Q: What does SG4 give for Mg3N2 [P63/mmc]?
A: The volume is 12.5 Å³ per atom.